Calculated properties

Task: estimate the r2SCAN+D3(BJ) result for triclinic In₂S₃Se₃Y₂ (space group P1).
Answer: conduction-band effective mass 0.38 m0

Q: What does WC give for cubic BiHgKSr (space group F4̄3m)?
A: The conduction-band effective mass is 0.20 m0.

Task: estimate the DFT-LDA result for rhombohedral CaMgO₆Sn₂ (space group R3).
Answer: conduction-band effective mass 0.32 m0

Task: estimate the DFT (PBEsol) result for Sr2TiO3F2 (space group P4/nmm).
Answer: conduction-band effective mass 0.82 m0

Q: What does r2SCAN meta-GGA give for HgGa2PbBr4 (space group C2/m)?
A: The conduction-band effective mass is 0.36 m0.

Q: What does MS-PBEl give for tetragonal AlKSe₂ (space group I4̄2d)?
A: The conduction-band effective mass is 0.30 m0.

Q: What does HSE06 hybrid DFT give for Ge2BiInSe5 (space group Cm)?
A: The conduction-band effective mass is 0.80 m0.

Q: What does EV93 give for SnZnTe2 (space group R3m)?
A: The conduction-band effective mass is 0.30 m0.

Q: What does mBJ give for orthorhombic C2S (Ca₂SiO₄) (space group Pbam)?
A: The conduction-band effective mass is 0.72 m0.

Task: estimate the DFT-LDA result for monoclinic MgN₄TiZnZr (space group P2/m).
Answer: conduction-band effective mass 0.47 m0

Q: What does DFT (PBEsol) give for tetragonal CdKO₄P (space group I4̄)?
A: The conduction-band effective mass is 0.56 m0.

Q: What does HSE06 hybrid DFT give for monoclinic MoNa₂O₂Se₂ (space group C2/c) (remark: doubtful: it relaxed to a cell whose proportions differ from the given one's by over 8%)?
A: The conduction-band effective mass is 1.43 m0.

Task: estimate the DFT (PBEsol) result for trigonal O₂SSbY (space group P3m1).
Answer: conduction-band effective mass 0.52 m0

Task: estimate the r2SCAN meta-GGA result for rhombohedral La₂O₆SrZr (space group R3̄) (remark: doubtful).
Answer: conduction-band effective mass 0.60 m0

Q: What does DFT (PBEsol) give for Cd5STe2Se2 (space group P1)?
A: The conduction-band effective mass is 0.06 m0.

Q: What does vdW-DF3-opt1 give for trigonal AlO₆ScW (space group P3̄1c)?
A: The conduction-band effective mass is 2.01 m0.

Task: estimate the WC result for tetragonal KN₂Ta (space group I4̄2d).
Answer: conduction-band effective mass 0.62 m0

Task: estimate the r2SCAN+rVV10 result for orthorhombic Al₂GeO₄ (space group Ama2) (remark: doubtful).
Answer: conduction-band effective mass 1.08 m0

Q: What does vdW-DF2 give for monoclinic Au₃F₂H₄Na₃ (space group Cm)?
A: The conduction-band effective mass is 0.94 m0.

Q: What does TASK give for tetragonal S₂Te₃Zn₅ (space group I4̄m2)?
A: The conduction-band effective mass is 0.18 m0.

Task: estimate the r2SCAN meta-GGA result for orthorhombic Pb₃STe₃Zn (space group Amm2).
Answer: conduction-band effective mass 0.24 m0

Task: estimate the HISS result for tetragonal HgLi₂Se₄Si (space group I4̄2m).
Answer: conduction-band effective mass 0.20 m0

Task: estimate the MS-B86bl result for monoclinic Cu₂Ga₂S₃Se (space group C2).
Answer: conduction-band effective mass 0.13 m0

Task: estimate the MGGAC result for tetragonal Br₂Ca₃ClSb (space group P4/mmm).
Answer: conduction-band effective mass 0.44 m0

Q: What does DFT-LDA give for monoclinic As₃Cd₃S₂Sc₃Se (space group Cm)?
A: The conduction-band effective mass is 0.21 m0.

Q: What does WC give for cubic AuGaZr (space group F4̄3m)?
A: The conduction-band effective mass is 0.37 m0.

Q: What does revTPSS give for tetragonal BaBr₂CaF₂ (space group P4mm)?
A: The conduction-band effective mass is 0.57 m0.

Task: estimate the r2SCAN meta-GGA result for tetragonal Hg₃MgSe₄ (space group I4̄2m).
Answer: conduction-band effective mass 0.04 m0

Task: estimate the HSE06+D3(BJ) result for monoclinic Pt₂S₆Sn (space group C2/m).
Answer: conduction-band effective mass 0.53 m0

Q: What does TM give for trigonal CdKLiSe₂ (space group P3m1) (remark: doubtful: the cell isn't fully relaxed)?
A: The conduction-band effective mass is 0.17 m0.

Q: What does r2SCAN meta-GGA give for hexagonal LiSbSr (space group P6̄m2)?
A: The conduction-band effective mass is 0.61 m0.

Task: estimate the HISS result for Rb2PbCd2Te4 (space group C2/m) (remark: doubtful).
Answer: conduction-band effective mass 0.36 m0